Computed values

According to HSE06 ΔSCF on r2SCAN+rVV10 geometries, a surface Cu atom (bonded to O, and to O of the adsorbate; 0.6 Å below the adsorbate-free surface's top heavy atom) beside intact adsorbed EtOH on bare, unpassivated (111) Cu2O (surface concentration Γ = 0.81 nm⁻²) (remark: its lab check passed, but had no case like this; another termination may be more stable; the surface is metastable, as it has a lower form; includes a rearrangement of the slab; its calibration, in a metal, may not carry over; less sure for a transition metal in a compound) has a BE(Cu 2p3/2) relative to E_vac of the surface prior to adsorption (single-line experimental calibration) of 937.78 eV.
According to RPBE ΔSCF on r2SCAN+rVV10 geometries, a surface Cu atom (bonded to H and 9 Cu, and to Si of the adsorbate; level with the adsorbate-free surface's top heavy atom; one of 2 alike) beside intact adsorbed SiH3(NEt2) on bare Cu(111) (coverage 1.14 per nm²) (remark: its lab check passed, but had no case like this) has a Cu 2p3/2 binding energy (referenced to the Fermi level, calibrated to one measured line) of 933.38 eV and a Cu 2p3/2 BE shift from the substrate signal of 0.57 eV.